Calculated properties

| compound | space group | case | method | result |
|---|---|---|---|---|
| ordered Cd₀.₅Hg₀.₅S | C2 | - | DFT-r2SCAN | longest S bond length in the first coordination shell 2.761 Å |
| Cu2Te2S | C2/m | -1.5% biaxial strain in the (001) plane | DFT-r2SCAN | longest S bond length in the first coordination shell 2.538 Å; εzz (z normal to the (001) plane) 2.088 % |
| K₂ThCu₂S₄ | C2/m | 6 GPa | DFT-HSE06 | longest S bond length in the first coordination shell 2.377 Å; ΔV/V0 -10.84 % |
| N₂S₃O₂ | C2/c | 2 GPa | r2SCAN+D3(BJ) | longest S bond length in the first coordination shell 1.632 Å; ΔV/V0 -10.59 % |
| monoclinic Cu₂GeS₃ | - | +1.5% equibiaxial strain in (010) | DFT-r2SCAN | longest S bond length in the first coordination shell 2.380 Å; εzz (z normal to the (010) plane) -1.043 % |
| Ag2HgSnSTe3 | Cm | at 2 GPa | DFT-PBEsol | longest S bond length in the first coordination shell 2.667 Å; ΔV/V0 -4.476 % |
| BaAg₂GeSSe₃ | P1 | +1% uniaxial strain parallel to [100] | DFT-HSE06 | longest S bond length in the first coordination shell 2.825 Å; average transverse strain -0.259 % |
| SiS₂ | Pna2₁ | -0.75% equibiaxial strain in (001) | DFT-HSE06 | longest S bond length in the first coordination shell 2.147 Å; εzz (z normal to the (001) plane) 0.143 % |
| Ag₂AlAsS₄ | P1 | +1.6% equibiaxial strain in (001) | DFT-PBEsol | longest S bond length in the first coordination shell 2.669 Å; εzz (z normal to the (001) plane) -1.793 % |
| Sr₂Sb₂O₂S₃ | C2/m | +1.2% equibiaxial strain in (001) | DFT-r2SCAN | longest S bond length in the first coordination shell 3.356 Å; εzz (z normal to the (001) plane) -0.654 % |
| S | C222₁ | -0.75% equibiaxial strain in (001) | HSE06+D3 | longest S bond length in the first coordination shell 2.004 Å; εzz (z normal to the (001) plane) 0.221 % |
| Ti₂Pt₂S₃Se₅ | Pm | +2.25% uniaxial strain parallel to [001] | rVV10 | longest S bond length in the first coordination shell 2.453 Å; average transverse strain -0.316 % |
| Mg₂OS | Pmmn | 4 GPa | DFT-r2SCAN | longest S bond length in the first coordination shell 2.752 Å; ΔV/V0 -3.619 % |